Formula & Symmetry & Case & Theory & Remark & Result \\
\hline
(001) surface of CuCl$_2$ & - & reaction Cu* + 2 Cl* + 2 H2O(g) → Cu vacancy + Cu(OH)2(g) + 2 HCl(g) at a top Cu atom (originally bonded to 4 Cl), surface area of 1.67 nm² per cell & HSE06-D3(BJ)//r²SCAN+rVV10 & r2SCAN+rVV10 missed its lab check on which materials etch; a lower magnetic state may exist; a structure isn't fully relaxed; its electronic state is in doubt & total reaction energy per atom removed 5.41 eV \\
the reaction Ti(N(CH3)2)4(g) + 2 SiH3N(CH3)2(g) → TiSi2(s) + 4 HN(CH3)2(g) + 2 CH3NCH2(g) + 2 H2(g) & - & - & CCSD(T) with measured sublimation enthalpies and rev-vdW-DF2's formation energy of the solid & - & enthalpy of reaction at 298 K 2.38 eV \\
surface reaction Rh(CH$_3$C(O)CHC(CH$_2$)O)(CO)$_2$* = Rh(CO)$_2$* + CH$_3$C(O)CHC(CH$_2$)O* at Rh(100) & - & - & r²SCAN+rVV10//rev-vdW-DF2 & this method puts whole depositions too far uphill & reaction energy with each species adsorbed separately -0.13 eV \\
silicon carbide (SiC) & P6$_3$mc & W_Si at the C-core 90° Shockley partial in the basal plane, 4H polytype, Burgers vector 1/3⟨1-100⟩, line along ⟨11-20⟩, glide plane (0001), core structure: glide set, with the double-period reconstruction, one defect per 12.3 Å of line & DFT-r2SCAN & this method missed its lab check in Si & defect–dislocation binding energy at midgap E$_F$, q = 0 at the core and q = +1 in the bulk, positive for attraction 2.28 eV; binding energy to the dislocation in charge state +2 (positive = attractive) 0.80 eV; binding energy to the dislocation in charge state +1 (positive = attractive) 1.36 eV; binding energy to the dislocation in charge state 0 (positive = attractive) 2.31 eV \\
α-gallium nitride & - & Zr$_{\mathrm{Ga}}$ center, q = +1 & r²SCAN + T-matrix & not checked against measurements; the defect's scattering is probably a little low; a charged defect's resonance can depend on the cell's size & lowest phonon scattering resonance frequency (sharp or broad) from phase-shift analysis 3.8 THz \\
bilayer of GaSe-type Ga2SSe (S-Ga-Ga-Se from the bottom) on GaSe-type Ga2SSe (Se-Ga-Ga-S from the bottom) in AbbA AbbA stacking & - & stacking order: bottom → top, anions: uppercase & DFT (LDA) & not checked against measurements & energy difference ΔE from the AbbA BccB stacking order 59.09 meV per unit cell; distance from the top atomic plane of the lower layer to the bottom atomic plane of the upper layer 3.738 Å \\
polar orthorhombic ZrO$_2$ (space group 29) with cation-site Be at 3.12% and compensating O vacancies on 1.56% of the O sublattice & - & ε$_{xx}$ = ε$_{yy}$ = 0% referred to the polar phase's (001) plane, this phase's own lowest-energy orientation, one SQS realization, Zr$_{31}$BeO$_{63}$ & HSE06 on r²SCAN+rVV10 geometries & not checked against measurements & energy difference from the polar Pca2_1 film, E − E$_{film}$(Pca2_1) 0.1 meV per formula unit \\
Si$_{28}$B$_6$P$_4$O$_{75}$ model of BPSG with three B and two P for every 14 Si & - & reaction P=O + H2 → P(H)-OH of one molecule with one P=O bond, one 1.45 Å P=O double bond chosen for a low-energy product, attacked P bonded to 4 O, the doubly bonded O bonded to 1 P & PBE0-D3(BJ) on r²SCAN+rVV10 geometries & the glass is a bond-switching model & calculated E$_{LUMO}$ − E$_{HOMO}$ at Γ for the starting cell without the molecule 7.77 eV; calculated Γ-point band gap of the supercell in the pre-reaction complex 7.83 eV; calculated supercell bandgap at the Γ point in the transition state 6.72 eV; calculated HOMO–LUMO gap of the product cell at Γ 7.55 eV \\